Computed values

H2Se adsorbed on fluorinated monoclinic HfO2(-111), with 18.3 F per nm² (coverage 0.76 per nm², intact) was studied in rev-vdW-DF2//r²SCAN+rVV10 (remark: not checked against measurements; the surface is metastable, as it has a lower form; a bond of the surface opens), where its E_ads (negative for stable adsorption) equals -0.50 eV.
gaseous SiF2(OiPr) (name: difluoro(isopropoxo)silicon) was studied in ωB97M-V without VV10//ωB97X-D3(BJ) (remark: not checked against measurements), where its static electronic polarizability (αxx + αyy + αzz)/3 equals 10.3 Å³.
Within r²SCAN+rVV10, HfCp(NMe2)3 adsorbed on W(110), with half a layer of O in threefold hollows (2×1) (not dissociated, surface concentration 0.88E14 cm-2) (remark: at best metastable, as a reacted form is lower in r2SCAN+rVV10) is found to have a deformation energy of the surface of 0.73 eV, an adsorbate contribution to the deformation energy of 2.56 eV, an interaction energy of the deformed adsorbate and surface of -4.97 eV and a nonlocal correlation contribution to the adsorption energy (dispersion) of -1.41 eV.
monoclinic (P21/c) ZrO2 (clamped to the polar phase's (101) plane at -1% biaxial strain, in its own lowest orientation) was studied in r²SCAN+rVV10 (remark: the monoclinic phase is strongly distorted), where its density (ρ) equals 5.759 g/cm³ and its effective polar phonon frequency equals 242 1/cm.
an α-In2Se3-type monolayer of Ga2Se3 (at -2% biaxial strain, in a form with sixfold metals and the middle anion centred (AbCaB), on the polar form's lattice) was studied in r²SCAN+rVV10 (remark: not checked against measurements), where its energy difference ΔE with respect to the polar phase equals 374.23 meV per 5-atom cell.
a Ge dangling-bond defect (three Si nearest neighbors) near the interface of SiO₂ with (001)-oriented relaxed Si₀.₇₅Ge₀.₂₅ (d_int = 0.6 Å (in Si₀.₇₅Ge₀.₂₅, from interface #2)) was studied in hybrid DFT (HSE06) (remark: one site in one model), where its total spin magnetization in charge state +1 equals 0.00 Bohr magnetons, its shortest bond distance from the Ge atom, to a neighbouring Si, charge state +1 equals 2.321 angstrom and its IAO charge of the Ge atom, charge state +1 equals 0.23 e.
wurtzite Al₀.₈₃Sc₀.₁₇N containing 12.5 at.% lutetium relative to total cations (σ = 0, single SQS configuration, Al₃₄Sc₈Lu₆N₄₈) was studied in DFT (LDA) (remark: the same calculation in r2SCAN+rVV10 missed its lab check), where its thickness-mode electromechanical coupling coefficient kt² equals 21.0 %.
The reaction NH2* + Hacac → acac* + NH3 (Hacac = acetylacetone (enol)) on amorphous Si3N4 with 4.3 NH2 and 4.3 NH per nm² (1.16 nm² cell, gas at 10 Pa) was studied in transition-state theory on rev-vdW-DF2//r²SCAN+rVV10 (remark: this method missed its lab check on sticking probabilities; a higher saddle may lie on the way; an upper limit; its edge-sharing tetrahedra may be unusually reactive; one patch of a glass that a learned potential made; the slab has a lower form), where its log10 of the net rate per site in s⁻¹ at 150 °C, for this reaction in the absence of competing ones equals -4.7, its log10 of the net rate per site in s⁻¹ at 250 °C, for this reaction in the absence of competing ones equals -4.2, its log10 of the net rate per site in s⁻¹ at 350 °C, for this reaction in the absence of competing ones equals -3.7 and its log10 of the net rate per site in s⁻¹ at 450 °C, for this reaction in the absence of competing ones equals -3.4.
The Feᵢ defect in hexagonal MoSi₂ was studied in r²SCAN with HSE06 band edges (remark: an unsure finite-size correction; a lower state may be missing; less sure for a partly filled d or f shell; this method missed its lab check), where its E(2-/-) - E_VBM equals 0.10 eV and its E_CBM - E(2-/-) equals 0.43 eV.
An O atom (bonded to 2 In and 2 Ga; to 1 In and 2 Ga without the defect; 3.98 Å from the defect) at interstitial H (charge -1; as a hydroxyl; nearest metals In at 2.4 Å, In at 2.5 Å, Ga at 2.9 Å, Ga at 2.9 Å and In at 3.1 Å) in amorphous multicomponent oxide with In, Ga and Zn cations in a mole ratio of 4:2:3 was studied in HSE06 on r²SCAN geometries (remark: such values missed their lab check; a learned potential made the glass; it may ionize in a larger cell; metals trap two of the electrons, and in HSE06 such forms are almost never as stable as charge +1; includes a lasting rearrangement of the glass), where its ¹⁷O quadrupolar coupling constant C_Q equals 2.72 MHz.
Within DFT (r2SCAN), an O atom (bonded to 3 In and 1 Ga; 2.61 Å from the defect) at an O vacancy (charge +2; the missing O was bonded to 3 In; nearest metals In at 1.9 Å, In at 2.2 Å, In at 2.6 Å, In at 3.5 Å and In at 3.7 Å) in amorphous multicomponent oxide with In, Ga and Zn cations in a mole ratio of 10:1:1 (remark: such values missed their lab check; a learned potential made the glass; the structure isn't a minimum in HSE06; includes a lasting rearrangement of the glass) is found to have a ¹⁷O quadrupolar coupling constant C_Q of 2.66 MHz and an electric field gradient asymmetry parameter of 0.67.
antipolar orthorhombic (Pbca) ZrO2 with Si on 12.5% of the cation sites, with the dopants clustered on neighbouring sites (stress-free, Zr28Si4O64 cell) was studied in DFT-PBEsol (remark: not checked against measurements), where its shortest cell edge in the pseudocubic setting equals 4.993 angstrom, its second-longest pseudocubic lattice parameter equals 5.038 angstrom and its longest edge of the pseudocubic cell equals 5.201 angstrom.